clean α-Al2O3(0001) surface, Cl atom (in Cl3Si; bonded to Si, and to Al of the surface; one of 2 alike) of the adsorbed product of the step SiCl3* → SiCl2* + Cl* (earlier: Si2Cl6 dissociates at its bond to SiCl3; SiCl3 = trichlorosilyl), θ = 0.73 nm⁻²; PBEsol ΔSCF on r²SCAN+rVV10 geometries (remark: its lab check passed, but had no case like this; the product may have lower forms); Cl 2p3/2 binding energy (referenced to the vacuum level of the adsorbate-free surface, calibrated to one measured line): 204.37 eV
Ge(100)-(2×1), with one OH and one H on each dimer, and every OH on the same side of the row, Cl atom (bonded to Ge of the surface; accepting an H bond from O) of reacted HfCl4 (split into Cl3HHfO (with OH from the slab, on O) and Cl (on Ge)), coverage 0.78 per nm²; r²SCAN ΔSCF on r²SCAN+rVV10 geometries (remark: its lab check passed, but had no case like this; other products may be lower); Cl 2p3/2 binding energy (referenced to the vacuum level of the adsorbate-free surface, calibrated to one measured line): 203.43 eV
fluorinated wurtzite-phase ZnO(10-10) carrying 11.9 F/nm², Cl atom (in BCl2; bonded to B; one of 2 alike) of reacted BCl3 (split into BCl2 (on O) and Cl (on Zn)), θ = 0.75 nm⁻²; PBEsol ΔSCF on r²SCAN+rVV10 geometries (remark: its lab check passed, but had no case like this; the surface is metastable, as it has a lower form; other products may be lower); Cl 2p3/2 binding energy (referenced to the vacuum level of the adsorbate-free surface, calibrated to one measured line): 206.21 eV
bare, unpassivated (110) In0.5Ga0.5As, Cl atom (bonded to As of the surface) of reacted Cl2 (split into Cl (on In) and Cl (on As)), θ = 0.69 nm⁻²; HSE06 ΔSCF on r²SCAN+rVV10 geometries (remark: its lab check passed, but had no case like this; the alloy is an ordered stand-in; other products may be lower); Cl 2p3/2 binding energy (referenced to the vacuum level of the adsorbate-free surface, calibrated to one measured line): 203.54 eV
AlN(10-10) with one OH adsorbed at each top-layer Al site and one H at each top-layer N site, Cl atom (in Cl5Si2; bonded to Si; one of 5 alike) of the adsorbed product of the step O-H* + Si2Cl6 → O-Si(SiCl3)Cl2* + HCl (SiCl3 = trichlorosilyl), θ = 1.08 nm⁻²; r²SCAN ΔSCF on r²SCAN+rVV10 geometries (remark: its lab check passed, but had no case like this; the surface is metastable, as it has a lower form; the product may have lower forms); Cl 2p3/2 binding energy (referenced to the vacuum level of the adsorbate-free surface, calibrated to one measured line): 204.83 eV
bare, unpassivated (100) MgO, Cl atom (in Cl3Ti; bonded to Ti; Cl-Ti 2.21 Å) of the adsorbed product of the step TiCl4 → TiCl3* + Cl*, θ = 0.71 nm⁻²; r²SCAN ΔSCF on r²SCAN+rVV10 geometries (remark: its lab check passed, but had no case like this; the product may have lower forms); Cl 2p3/2 binding energy (referenced to the vacuum level of the adsorbate-free surface, calibrated to one measured line): 203.31 eV
clean β-Ga2O3(010) slab, Cl atom (in Cl3Zr; bonded to Zr, and to Ga of the surface; one of 2 alike) of reacted ZrCl4 (split into Cl3Zr (on Ga and O) and Cl (on Ga)), θ = 0.73 nm⁻²; r²SCAN ΔSCF on r²SCAN+rVV10 geometries (remark: its lab check passed, but had no case like this; the surface is metastable, as it has a lower form; other products may be lower); Cl 2p3/2 binding energy (referenced to the vacuum level of the adsorbate-free surface, calibrated to one measured line): 204.67 eV
hydroxylated m-HfO2(001) slab with 7.6 bridge-bonded OH per nm² of surface, Cl atom (bonded to Cl, and to Hf of the surface; accepting an H bond from O) of intact adsorbed Cl2, θ = 0.95 nm⁻²; HSE06 ΔSCF on r²SCAN+rVV10 geometries (remark: its lab check passed, but had no case like this; less sure, as electrons probably drifted into a level that the hole pulls down); Cl 2p3/2 binding energy (referenced to the vacuum level of the adsorbate-free surface, calibrated to one measured line): 206.15 eV